Q: What does GGA-PBEsol give for ordered Sn0.75Si0.25C (#215) (+1.5% equibiaxial strain in (001), other strain components zero)?
A: The E_strain is 6.674 meV per atom and the average in-plane stress (tensile positive) is 4.951 GPa.

Q: What does MACE-MPA-0 (machine-learned potential) give for alpha-quartz SiO2 (#154) (uniaxial strain ε = +2% along [0001])?
A: The E_strain is 1.504 meV per atom and the uniaxial stress (tension positive) is 1.806 GPa.

Q: What does MACE-MPA-0 (machine-learned potential) give for RuTiO4 (#14) (under +1.12% shear between [001] and [010])?
A: The E_strain is 0.391 meV per atom and the shearing stress is 1.127 GPa.

Task: estimate the GGA-PBE result for Al10WNb (#149) (+1.5% isotropic strain within the (0001) plane).
Answer: E_strain 5.096 meV per atom and average in-plane stress (tensile positive) 3.221 GPa

Task: estimate the PET-MAD-S 1.6 (machine-learned potential) result for ordered Ba0.5Ca0.5TiO3 (#123) (+1.5% isotropic strain within the (001) plane).
Answer: E_strain 6.023 meV per atom and average in-plane stress (tensile positive) 5.162 GPa

Task: estimate the r²SCAN result for WV (#65) (+1% isotropic strain within the (001) plane) (remark: doubtful: it includes the strain energy of another functional's geometry).
Answer: E_strain -1.874 meV per atom

Task: estimate the PBE+D3(BJ) result for PtSnS4 (#10) (-1% isotropic strain within the (100) plane).
Answer: E_strain 2.253 meV per atom and average in-plane stress (tensile positive) -1.792 GPa

Task: estimate the SevenNet-0+D3(BJ) (machine-learned potential) result for In8TeS3Se4 (P3m1) (+1% uniaxial strain along [1-100]).
Answer: E_strain 0.190 meV per atom and uniaxial stress (tension positive) 0.339 GPa

Q: What does GGA-PBE give for tetragonal ZrOS (#129) (+2% isotropic strain within the (001) plane)?
A: The E_strain is 9.956 meV per atom and the average in-plane stress (tensile positive) is 5.718 GPa.

Task: estimate the PET-OMAD-S (machine-learned potential) result for RuO2 (#136) (-3.6% isotropic strain within the (001) plane).
Answer: E_strain 37.30 meV per atom and average in-plane stress (tensile positive) -17.23 GPa

Task: estimate the GGA-PBEsol result for a sheet of ScSbSeTe2 (in-plane ε_xx = ε_yy = +1.2%).
Answer: E_strain 1.835 meV per atom and average in-plane stress (tensile positive) 0.955 N/m

Task: estimate the rVV10 result for ordered Sn0.625Ge0.375O (#44) (+0.75% isotropic strain within the (001) plane).
Answer: E_strain 1.018 meV per atom and average in-plane stress (tensile positive) 1.215 GPa

Task: estimate the GGA-PBE result for IrCu3Al8 (C222) (+2% biaxial strain in the (001) plane) (remark: doubtful).
Answer: E_strain 6.545 meV per atom

Task: estimate the SevenNet-l3i5+D3(BJ) (machine-learned potential) result for HfSnS2Se2 (P3m1) (-1.5% uniaxial strain along [11-20]).
Answer: E_strain 1.567 meV per atom and uniaxial stress (tension positive) -1.414 GPa

Q: What does Tersoff (force field) give for ordered Ge0.25Si0.75 (#156) (+3% equibiaxial strain in (0001), other strain components zero)?
A: The E_strain is 25.02 meV per atom and the average in-plane stress (tensile positive) is 6.069 GPa.

Task: estimate the GGA-PBEsol result for WZ InP (uniaxial strain ε = -1.6% along [1-100]).
Answer: E_strain 1.782 meV per atom and uniaxial stress (tension positive) -1.402 GPa